When GaAl₃Hg₂Se₄ in Cm, no. 8 is calculated with HSE06 (remark: doubtful: it includes the strain energy of another functional's geometry), the energy of mixing ΔE_mix (reference states: HgGa₂Se₂ and HgAl₂Se₂, both in space group C2/m) is -4.185 meV atom⁻¹.